Computed values

crystal	case	theory	remark	intrinsic Ec from the steepest slope of the path (forward) [MV/cm]	intrinsic coercive field for backward switching, from the steepest slope of the energy path [MV/cm]
polar orthorhombic (Pca21) HfO2 with Al on 3.12% of the cation sites, Gd on 3.12% of the cation sites and compensating vacancies on 1.56% of the O sites	stress-free, one quasi-random Hf30AlGdO63 cell, uniform polarization reversal with oxygen crossing the cation planes, through Pbcm	r²SCAN	the same calculation in r2SCAN+rVV10 missed its lab check; real films switch at far lower fields	16.3	15.9